According to r2SCAN, TaMnFe (Imma) has an electronic DOS in a window of about ±0.4 eV centered on the Fermi energy of 1.336 states/eV per atom.